Calculated properties

monoclinic AgSn2InTe4 (No. 10), (100) in-plane biaxial strain of +3%; PET-OMAD-S (machine-learned potential); volume: 29 A^3/atom
orthorhombic TaTi2C (No. 65), with the lattice vectors of HfTi2C; PBEsol; density of electronic states g(E) within roughly 0.2 eV on either side of the Fermi level: 0.734 states/eV per atom; mean Fermi velocity ⟨vF⟩: 2.601 10⁵ m/s
trigonal Au2TiF6 (No. 162); r²SCAN (remark: doubtful: the cell is unstable against strain in DFT); C11: 66.50 GPa; C12: 57.43 GPa; C13: 74.93 GPa; C33: 184.7 GPa; C44: -30.07 GPa
rhombohedral B5AlN4P2 (No. 146); HSE06; threshold energy for strong absorption (10 per micrometer): 4.230 eV; optical reflectivity at a wavelength of 589 nm: 19.71 %; real part of the complex refractive index at 589 nm: 2.597; k at 589 nm: 0.000; real part of the complex refractive index at 193 nm: 2.930; k at 193 nm: 1.470
trigonal RhSeBr (No. 156), with the lattice vectors of RhTeBr; PBEsol+DMFT; maximum long-time d-shell magnetic moment in the paramagnetic phase: 0.029 μB; max. d-shell μ_inst: 1.190 μB
SnC (P3m1); PBEsol (remark: doubtful); static k value: 14
CaLa2PbO6 (R-3); PBEsol; computed lowest direct band-gap energy E_dir: 2.980 eV
rutile tin(IV) oxide (No. 136), (100) in-plane biaxial strain of -1.5%; r²SCAN+rVV10; electron effective mass m*: 0.23 m_e [observed: unstrained SnO2 (P42/mnm): electron mass 0.3 m_e (density-of-states)]
orthorhombic Mg6Pd2AlGa (No. 25), uniaxial strain ε = -0.5% along [010]; r²SCAN; density of electronic states g(E) within roughly 0.2 eV on either side of the Fermi level: 0.347 states/eV per atom; stress along the uniaxial loading direction (positive for tension): -0.338 GPa
CH4N2Se (Pmc21); HSE06+BSE; binding energy of the lowest zero-momentum exciton: 1.241 eV; lowest optically allowed excitonic transition energy: 3.240 eV; 589 nm refractive index with excitonic contributions included: 2.023
Na3Mn2BiO6 (C2), +2.25% biaxial strain in the (001) plane, other dimensions held; PBEsol+DMFT; computed E_gap: 2.1 eV
CaZnPH (P63mc); LDA; electron effective mass m*: 0.38 m_e